Calculated properties

According to r2SCAN, Sb on the Pt site in orthorhombic PtTe5 [Cmmm] (1 in every 6 substituted) has a lattice constant a of 4.096 Å, a lattice constant b of 15.06 Å, a lattice constant c of 6.150 Å, a mean distance from the doped site to its 6 nearest neighbours of 3.102 Å and a change in volume per atom of -0.137 %.